{"formula": "TiAuAl", "sg": "P6_3/mmc, hexagonal", "xc": "r2SCAN, by a search for non-collinear orders", "net magnetic moment (non-collinear calculation) [μB per formula unit]": 0.00}
{"formula": "orthoferrite SmFeO3", "sg": "Pnma, orthorhombic", "xc": "r2SCAN, by a search for non-collinear orders", "remark": "4f moments left out", "net magnetic moment (non-collinear calculation) [μB per formula unit]": 0.00}
{"formula": "YRuO3", "sg": "Pnma", "xc": "r2SCAN, by a search for non-collinear orders", "net magnetic moment (non-collinear calculation) [μB per formula unit]": 0.00}
{"formula": "CaTi2O4-type Fe3O4", "xc": "r2SCAN+U, by a search for non-collinear orders", "net magnetic moment (non-collinear calculation) [μB per formula unit]": 0.00}
{"formula": "Mo6Fe7 mu phase", "xc": "r2SCAN, by a search for non-collinear orders", "net magnetic moment (non-collinear calculation) [μB per formula unit]": 0.00}
{"formula": "orthorhombic BiFeO3", "xc": "r2SCAN+U, by a search for non-collinear orders", "net magnetic moment (non-collinear calculation) [μB per formula unit]": 0.00}
{"formula": "Cu2NiSiO5", "sg": "C2/m", "xc": "r2SCAN+U, by a search for non-collinear orders", "net magnetic moment (non-collinear calculation) [μB per formula unit]": 0.00}
{"formula": "hexagonal Mn3Ge", "sg": "P63/mmc", "xc": "r2SCAN, by a search for non-collinear orders", "net magnetic moment (non-collinear calculation) [μB per formula unit]": 0.00}
{"formula": "double perovskite Ba2MnWO6", "sg": "Fm-3m", "xc": "r2SCAN+U, by a search for non-collinear orders", "net magnetic moment (non-collinear calculation) [μB per formula unit]": 0.00}
{"formula": "MnFe3O5", "sg": "Cmcm, orthorhombic", "xc": "r2SCAN+U, by a search for non-collinear orders", "net magnetic moment (non-collinear calculation) [μB per formula unit]": 0.35}